{"compound": "hafnium aluminum carbide HfAlC", "space_group": "P3, trigonal", "method": "DFT-r2SCAN", "formation energy [eV atom⁻¹]": -0.69}
{"compound": "tantalum cobalt boride Ta3CoB3", "space_group": "Cmcm, orthorhombic", "system": "(001) facet", "method": "DFT-r2SCAN", "vacuum work function [eV]": 4.24}